Simulation summary

crystal	symmetry	theory	result
orthorhombic Ca<sub>3</sub>PbS<sub>4</sub>	Pmmm	HSE	calculated E<sub>gap</sub> 2.67 eV
NaScS<sub>2</sub>O<sub>8</sub>	C2/m, #12	r²SCAN	ρ 2.75 g/cm^3; E<sub>hull</sub> (compound itself excluded from the hull) 1 meV per atom; atomization energy per atom 4.98 eV/atom